Calculated properties

CH2CHCH2 on O-precovered Mo(110) (10.7 O/nm²), 1.12 nm² cell by rev-vdW-DF2 (remark: this method missed its lab check on clean surfaces; the layer rearranges into a higher form than its reference, and a lower one may exist; the layer has a lower arrangement that the search missed) => E_f (vs. CH4(g), H2(g)) 1.80 eV, adsorption energy difference from the bare surface (positive if weaker) 0.69 eV
interstitially incorporated C close to where the SiO2 film meets the 4H-SiC(1-100) substrate, 1.1 Å into the amorphous SiO2 from interface 1, bonded to 1 C + 1 O at charge +2, bonded to 1 O + 2 Si at charge -2, Fermi level at the VBM of 4H-SiC, against graphite by HISS (remark: one site in one model; includes a wider rearrangement of the stack; the defect moves or rebonds away from this site; not checked against measurements) => formation energy of the +2 charge state 0.88 eV, formation energy of the -2 charge state 10.95 eV
Ir(cyclo[CCH2CH2CHCHCH2CH2CH])(EtCp) adsorbed on Ir(211) by RPBE//rev-vdW-DF2 (remark: the same calculation in rev-vdW-DF2 missed its lab check) => energy of formation from Ir(s), CH4(g) and H2(g) 15.92 eV
Zn(C2H5) on O-precovered Ru(0001) (11.8 O/nm²), 1.02 nm² cell by r2SCAN+rVV10//rev-vdW-DF2 (remark: the same calculation in rev-vdW-DF2 missed its lab check on clean surfaces) => energy of formation from Zn(s), CH4(g) and H2(g) 0.97 eV, adsorption energy difference from the bare surface (positive if weaker) 0.19 eV
one F atom replacing one O atom in amorphous In-Ga-Zn oxide (In:Ga:Zn atomic ratio 1:3:6), at an O site originally bonded to Ga at 1.93 Å, Zn at 1.96 Å, Zn at 1.99 Å, Zn at 2.05 Å, Fermi level at the conduction band minimum, against ½F2 and ½O2 by DFT-HSE06 (remark: a learned potential made the glass; not checked against measurements; one site in one model) => energy required to form the defect in charge state +1 -0.48 eV, energy required to form the defect in charge state -1 1.18 eV
adsorbed COH on ε-TaN(10-11) (N termination) by rev-vdW-DF2 (remark: this method missed its lab check) => formation energy relative to CH4(g), H2O(g) and H2(g) 0.92 eV
substitutional F on the O site in amorphous In-Ga-O (In:Ga = 1:5), at an O site originally bonded to Ga at 1.87 Å, Ga at 1.94 Å, In at 2.16 Å, Fermi level at the conduction band minimum, against ½F2 and ½O2 by DD-PBE0 (remark: a learned potential made the glass; not checked against measurements; one site in one model) => energy required to form the defect in charge state +1 0.39 eV, energy required to form the defect in charge state -1 -0.84 eV
substitutional N on the O site in amorphous In-Zn-O (In:Zn = 1:5), at an O site originally bonded to Zn at 1.95 Å, Zn at 1.96 Å, Zn at 1.96 Å, Zn at 2.01 Å, Fermi level at the conduction band minimum, against ½N2 and ½O2 by DD-PBE0 (remark: a learned potential made the glass; not checked against measurements, and a related check on crystals missed; a single hole may be bound too weakly; one site in one model) => energy required to form the defect in charge state 0 4.89 eV